DFT results

Mg₇In in No. 187; r2SCAN (remark: metallic, and in good metals electrons carry most of the heat); electronic part of the thermal conductivity at 300 K derived from the electrical resistivity via the W–F law 86 W/(m·K); B/G 1.99; speed of longitudinal sound waves 5.16 km s⁻¹; vt 2.83 km s⁻¹; average acoustic velocity 3.16 km s⁻¹; ΘD 333 K; κ_min 0.76 W/(m·K)
SrScAg₂ in No. 123; r2SCAN (remark: metallic, and in good metals electrons carry most of the heat); electronic part of the thermal conductivity at 300 K derived from the electrical resistivity via the W–F law 31 W/(m·K); B/G 2.47; speed of longitudinal sound waves 3.63 km s⁻¹; vt 1.86 km s⁻¹; average acoustic velocity 2.09 km s⁻¹; ΘD 215 K; κ_min 0.49 W/(m·K)